Simulation summary

Q: What does GGA-PBEsol give for tetragonal RbKCaH4 in I4mm (remark: without LO-TO splitting)?
A: The highest phonon wavenumber at q = 0 (without LO–TO splitting) is 1217 1/cm.

Task: estimate the r²SCAN result for orthorhombic Mn2RhB2 in Cmmm (+1.5% shear strain between [010] and [001]) (remark: without LO-TO splitting).
Answer: highest phonon wavenumber at q = 0 (without LO–TO splitting) 788 1/cm